DFT results

Within r2SCAN meta-GGA, In2Ga2AsSb3 (Cm) (+1.5% biaxial strain in the (001) plane) is found to have a strain energy of 3.719 meV/atom and an average in-plane normal stress (+ tensile, − compressive) of 1.280 GPa. Within PET-OMat-S (machine-learned potential), LiYTa (P63/mmc) is found to have a bulk modulus B0 of 62 GPa. iron diantimonide (FeSb2) (Pnnm) was studied in r2SCAN meta-GGA (remark: doubtful: it includes the strain energy of another functional's geometry), where its formation energy from the elements equals 0.13 eV per atom. In experiments on it, the formation enthalpy is -15.1 kJ/mol (298 K). ordered Sn0.5Si0.5O2 (Cmmm) (ε_biax = -1% in the (001) plane) was studied in rigid-ion Morse (force field), where its volume equals 10.0 Å3/atom. CoRu3Si4 (Pm) (ε_[100] = -0.75%, uniaxial) was studied in DFT (PBE), where its density of states within about 0.2 eV of the Fermi energy equals 0.631 states/eV per atom, its spin polarization around the Fermi energy equals -4.00 %, its largest atomic spin magnetic moment equals 0.491 μ_B, its strain energy equals 0.705 meV/atom and its uniaxial stress σ (positive in tension) equals -2.156 GPa. NbW3Se8 (Pmm2) was studied in r2SCAN+rVV10, where its formation energy from the elements equals -0.70 eV per atom. SnGe2N4 (P21/m) (ε_biax = -1% in the (100) plane) was studied in PBE0@PBE, where its calculated Eg^dir equals 3.306 eV. LiMg6MnO8 (P4/mmm) (+1% biaxial strain in the (100) plane) was studied in DFT (PBEsol), where its c-axis lattice parameter equals 8.483 Å, its crystal density equals 3.719 g/cm^3, its mean NN distance equals 2.032 Å, its minimum first-shell distance around Li equals 2.084 Å, its longest Li bond length in the first coordination shell equals 2.325 Å and its out-of-plane strain normal to (100) equals -0.657 %. Within MACE-MPA-0 (machine-learned potential), Cd2Hg2S3Se (R3m) is found to have an arithmetic mean of the Voigt and Reuss shear moduli of 14.35 GPa, a VRH Young's modulus of 39.03 GPa, an elastic stiffness c11 of 71.17 GPa, an elastic stiffness c12 of 35.96 GPa, an elastic stiffness c13 of 31.26 GPa and an elastic stiffness c33 of 79.13 GPa. zirconium tetrachloride (ZrCl4) (P2/c) (external pressure of 6 GPa) was studied in r2SCAN+D3(BJ), where its calculated Eg^dir equals 3.467 eV. Mg4GeSiO8 (I-4) was studied in MACE-MPA-0 (machine-learned potential), where its lowest zone-center optical phonon frequency (negative if imaginary) equals 112.8 1/cm. HfZrTi2Si8 (Cm) (ε_biax = +1.6% in the (001) plane) was studied in PET-OMAD-S (machine-learned potential), where its volume equals 15.3 Å3/atom.